Task: estimate the DFT-r2SCAN result for RuGe₂ (#12).
Answer: elongation of the crystal's equilibrium form 1.12, flatness of the equilibrium crystal habit 1.18, surface area fraction of the dominant form on the equilibrium crystal shape 17 %, weighted surface energy of the Wulff shape 1.29 J m⁻², E_f of a 5 nm nanoparticle -0.063 eV per atom and equilibrium morphology sphericity 0.92